[r²SCAN] SnAg₂Sc [P3m1]: mass density = 7.78 g/cm³, energy above the lowest-energy combination of other phases = 80 meV per atom, cohesive energy (E_coh) = 3.55 eV/atom, N(EF) = 0.36 per eV per atom
[r²SCAN] rock-salt lanthanum nitride: mass density = 6.80 g/cm³, cohesive energy (E_coh) = 5.88 eV/atom; vs experiment: density = 6.813 g/cm³ (X-ray), cohesive energy = 1205 kJ/mol (heats of formation)
[r²SCAN] Ta5B3 [I4/mcm]: mass density = 14.82 g/cm³, energy above the lowest-energy combination of other phases = 118 meV per atom, cohesive energy (E_coh) = 7.87 eV/atom, N(EF) = 0.55 per eV per atom
[r²SCAN+U] OsTiScO₆ [P312]: mass density = 6.24 g/cm³, energy above the lowest-energy combination of other phases = 24 meV per atom
[r²SCAN] BaInAlSi [Pmc21]: mass density = 4.66 g/cm³, energy above the lowest-energy combination of other phases = 37 meV per atom, cohesive energy (E_coh) = 3.61 eV/atom, N(EF) = 0.06 per eV per atom
[r²SCAN] Al₃RuTh₂ [P6₃/mmc]: mass density = 8.82 g/cm³, energy above the lowest-energy combination of other phases = 51 meV per atom, cohesive energy (E_coh) = 5.36 eV/atom, N(EF) = 0.65 per eV per atom
[r²SCAN+rVV10] InScSb₂ [Pm], spin-restricted: mass density = 5.67 g/cm³, cohesive energy (E_coh) = 3.70 eV/atom, N(EF) = 0.173 per eV per atom
[r²SCAN] ZrScSrN₃ [P4/nmm]: mass density = 5.25 g/cm³, energy above the lowest-energy combination of other phases = 258 meV per atom, cohesive energy (E_coh) = 5.82 eV/atom, N(EF) = 0.17 per eV per atom
[r²SCAN] LiBe2BO4 [Pmn21]: mass density = 2.96 g/cm³, energy above the lowest-energy combination of other phases = 7 meV per atom, cohesive energy (E_coh) = 6.10 eV/atom
[r²SCAN] PtAl4Ge5 [C2/m]: mass density = 5.37 g/cm³, energy above the lowest-energy combination of other phases = 4 meV per atom, cohesive energy (E_coh) = 4.24 eV/atom, N(EF) = 0.20 per eV per atom
[r²SCAN+rVV10] IrI₂Br₂ [P1̄], spin-restricted: mass density = 6.42 g/cm³, cohesive energy (E_coh) = 2.95 eV/atom
[r²SCAN] CoFeMn₂ [P4/mmm]: mass density = 7.69 g/cm³, energy above the lowest-energy combination of other phases = 166 meV per atom, cohesive energy (E_coh) = 3.97 eV/atom, N(EF) = 0.51 per eV per atom
[r²SCAN+U+rVV10] SnMn₂SiO₆ [Cmmm]: mass density = 5.25 g/cm³, energy above the lowest-energy combination of other phases = 329 meV per atom
[r²SCAN] RuHoB₂ [Pnma]: mass density = 9.76 g/cm³, energy above the lowest-energy combination of other phases = -9 meV per atom, N(EF) = 0.61 per eV per atom
[HSE] InTi₂N [P6₃/mmc]: mass density = 6.60 g/cm³, energy above the lowest-energy combination of other phases = -57 meV per atom; vs experiment: density = 6.54 g/cm³ (hexagonal, X-ray density)
[r²SCAN+rVV10] Ba3Sb2 [Pnma]: mass density = 5.00 g/cm³, energy above the lowest-energy combination of other phases = 20 meV per atom, cohesive energy (E_coh) = 3.73 eV/atom
[r²SCAN+rVV10] AgBiS [Pnma]: mass density = 6.99 g/cm³, energy above the lowest-energy combination of other phases = 175 meV per atom, cohesive energy (E_coh) = 3.01 eV/atom
[r²SCAN] MoHf₃Mg [P3]: mass density = 10.40 g/cm³, energy above the lowest-energy combination of other phases = 27 meV per atom, cohesive energy (E_coh) = 5.31 eV/atom, N(EF) = 0.55 per eV per atom
[r²SCAN] LuSrRbTeO₆ [F4̄3m]: mass density = 6.82 g/cm³, cohesive energy (E_coh) = 5.10 eV/atom
[r²SCAN] SnZnV₆ [Amm2]: mass density = 7.00 g/cm³, cohesive energy (E_coh) = 4.14 eV/atom
[r²SCAN] CrMg₂O₄ [Fd3̄m]: mass density = 3.84 g/cm³, energy above the lowest-energy combination of other phases = 74 meV per atom, cohesive energy (E_coh) = 5.20 eV/atom
[r²SCAN+rVV10] RhAcS₃ [Pnma]: mass density = 6.90 g/cm³, energy above the lowest-energy combination of other phases = 11 meV per atom, cohesive energy (E_coh) = 5.37 eV/atom
[r²SCAN+U] Ti3Ru2Ir3Si2O20 [Cmmm]: mass density = 7.24 g/cm³, N(EF) = 0.145 per eV per atom
[r²SCAN] BaCo2O3 [I41/amd]: mass density = 6.06 g/cm³, energy above the lowest-energy combination of other phases = 84 meV per atom, cohesive energy (E_coh) = 4.99 eV/atom
[r²SCAN] Au2InSn2Si3 [Pmma]: mass density = 7.43 g/cm³, energy above the lowest-energy combination of other phases = 189 meV per atom, cohesive energy (E_coh) = 3.64 eV/atom, N(EF) = 0.25 per eV per atom
[r²SCAN+U] Fe₂NiLi₂O₅ [C2/c]: mass density = 4.91 g/cm³, energy above the lowest-energy combination of other phases = 4 meV per atom
[r²SCAN] FeZn₂CuO₄ [P3̄m1]: mass density = 5.59 g/cm³, energy above the lowest-energy combination of other phases = 48 meV per atom, cohesive energy (E_coh) = 4.25 eV/atom
[r²SCAN] Ta₆Si [Cmmm]: mass density = 15.04 g/cm³, cohesive energy (E_coh) = 7.58 eV/atom, N(EF) = 0.938 per eV per atom
[r²SCAN] Y3Rh2Ge [Cmcm]: mass density = 6.91 g/cm³, energy above the lowest-energy combination of other phases = 59 meV per atom, cohesive energy (E_coh) = 5.40 eV/atom, N(EF) = 0.54 per eV per atom
[r²SCAN] WZrB₄ [Cmmm]: mass density = 8.88 g/cm³, cohesive energy (E_coh) = 6.96 eV/atom, N(EF) = 0.231 per eV per atom
[r²SCAN] ReWC₂ [P6̄m2]: mass density = 16.07 g/cm³, energy above the lowest-energy combination of other phases = 118 meV per atom, cohesive energy (E_coh) = 7.69 eV/atom, N(EF) = 0.31 per eV per atom
[r²SCAN] Al₄RhLaSi₂ [R3̄m]: mass density = 4.26 g/cm³, energy above the lowest-energy combination of other phases = 70 meV per atom, cohesive energy (E_coh) = 4.75 eV/atom, N(EF) = 0.28 per eV per atom